First-principles data

pristine Mo(110), surface Mo atom (bonded to 10 Mo, and to N and Si of the adsorbate; 0.1 Å above the adsorbate-free surface's top heavy atom; one of 2 alike) beside intact adsorbed SiH2(NEt2)2, θ = 0.65 nm⁻² by r2SCAN+rVV10 (remark: at best metastable, as a reacted form is lower) -> smallest bond length d(Mo–Mo) 2.67 Å, longest Mo-Mo bond distance 3.25 Å, d(Mo–N_ads) 2.57 Å, d(Mo–Si_ads) 2.89 Å